Calculated properties

r²SCAN-L run on WMn2Ga in Fm-3m finished: magnetization M = 0.24 μB per atom
PBEsol+SOC run on NiPd3(100) slab in I4/mmm, no. 139, 3.8 Å thick film finished: magnetization M = 0.47 μB per atom
PBEsol run on Ce2CuMg4Pt in Pm, no. 6 finished: magnetization M = 0.21 μB per atom
LDA run on Cu6MnPt2(100) slab in C2/m, no. 12, 10.5 Å thick film (remark: not the ground state) finished: magnetization M = 0.42 μB per atom